Within DFT (PBE), orthorhombic Ti3MoCo2 (space group No. 42) (+3% axial strain along [100] at fixed cross-section) is found to have an average DOS within approximately ±0.2 eV of the Fermi level of 1.308 states/eV per atom, an E(ε) − E(0) of 9.408 meV per atom and a uniaxial normal stress (compression negative) of 7.428 GPa.
Within DFT (r2SCAN), orthorhombic TaMo (space group No. 65) is found to have an average DOS within approximately ±0.2 eV of the Fermi level of 0.691 states/eV per atom and a mean Fermi speed of 6.818 10⁵ m/s.
Within DFT (PBE), trigonal LaYV2O6 (space group No. 164) (↑↓↑↓ spin stacking of (0001) planes) (remark: doubtful) is found to have an average DOS within approximately ±0.2 eV of the Fermi level of 0.401 states/eV per atom.
Within DFT (PBEsol), a 2D form of TaMoS4 (+1.5% in-plane biaxial strain) is found to have an average DOS within approximately ±0.2 eV of the Fermi level of 0.413 states/eV per atom, an E(ε) − E(0) of 6.567 meV per atom and an average in-plane stress σ2D (+ tensile, − compressive) of 2.331 N/m.
Within DFT (PBE), NbTi3Si3Ge (space group Pm) is found to have an average DOS within approximately ±0.2 eV of the Fermi level of 0.591 states/eV per atom.
tetragonal Ga4PN2Sb (space group No. 121) was studied in DFT (PBEsol), where its average DOS within approximately ±0.2 eV of the Fermi level equals 0.226 states/eV per atom.
monoclinic Ta2PSbS2 (space group No. 8) was studied in AM05, where its average DOS within approximately ±0.2 eV of the Fermi level equals 0.370 states/eV per atom, its arithmetic mean of the Voigt and Reuss shear moduli equals 40.80 GPa, its Hill-averaged Young's modulus equals 106.2 GPa, its Poisson's ratio (Voigt–Reuss–Hill average) equals 0.301, its longitudinal sound velocity vl (polycrystalline) equals 4.085 km/s and its transverse elastic wave velocity in the polycrystal equals 2.178 km/s.
Within DFT (PBEsol), orthorhombic Hg2SSe (space group No. 25) (cell parameters taken from Pb2SSe) (remark: doubtful) is found to have an average DOS within approximately ±0.2 eV of the Fermi level of 0.178 states/eV per atom.
B2 LaZn (-3% isotropic strain within the (111) plane) was studied in DFT (PBEsol), where its average DOS within approximately ±0.2 eV of the Fermi level equals 0.986 states/eV per atom, its mean Fermi speed equals 4.545 10⁵ m/s, its E(ε) − E(0) equals 18.18 meV per atom and its average in-plane normal stress (+ tensile, − compressive) equals -3.826 GPa.
Within DFT (PBE), monoclinic W7Mo (space group No. 12) ((001)-plane biaxial strain: +1.5%, cell clamped out of plane) is found to have an average DOS within approximately ±0.2 eV of the Fermi level of 0.501 states/eV per atom, an E(ε) − E(0) of 14.49 meV per atom and an average in-plane normal stress (+ tensile, − compressive) of 9.599 GPa.
trigonal NbSiC2 (space group No. 164) was studied in DFT (PBE), where its average DOS within approximately ±0.2 eV of the Fermi level equals 0.193 states/eV per atom.
Within PBE+D3(BJ), rhombohedral BVCGe (space group No. 160) is found to have an average DOS within approximately ±0.2 eV of the Fermi level of 0.585 states/eV per atom and a mean Fermi speed of 2.460 10⁵ m/s.